DFT results

Rb2Zn2AsP (space group P-3m1, No. 164), superlattice with 2/2 periodicity / PET-MAD-S 1.6+D3(BJ) (machine-learned potential) / G_H: 28.09 GPa / Hill-averaged Young's modulus: 67.94 GPa / Poisson's ratio ν_H in the Hill approximation: 0.209 / longitudinal wave velocity of the polycrystalline aggregate: 4.234 km/s / polycrystalline shear wave velocity: 2.567 km/s / θ_D^el: 283.4 K
CoNiFe2 (space group Imm2, No. 44) / EAM (force field) / G_H: 43.84 GPa / Hill-averaged Young's modulus: 119.6 GPa / maximum phonon frequency at Γ (simulation cell): 302.0 cm-1 / Poisson's ratio ν_H in the Hill approximation: 0.364 / longitudinal wave velocity of the polycrystalline aggregate: 4.932 km/s / polycrystalline shear wave velocity: 2.279 km/s
Si2Ge2N4SO (space group Cm, No. 8), superlattice with 1/1 periodicity / SevenNet-l3i5 (machine-learned potential) / G_H: 61.29 GPa / Hill-averaged Young's modulus: 150.9 GPa / maximum phonon frequency at Γ (simulation cell): 896.7 cm-1 / Poisson's ratio ν_H in the Hill approximation: 0.231 / longitudinal wave velocity of the polycrystalline aggregate: 6.967 km/s / polycrystalline shear wave velocity: 4.120 km/s
CdHgSe2 (space group P-4m2), 1 + 1 superlattice / vdW-DF3-opt2 / G_H: 12.79 GPa / Hill-averaged Young's modulus: 35.22 GPa / Poisson's ratio ν_H in the Hill approximation: 0.377 / longitudinal wave velocity of the polycrystalline aggregate: 3.121 km/s / polycrystalline shear wave velocity: 1.389 km/s / θ_D^el: 151.0 K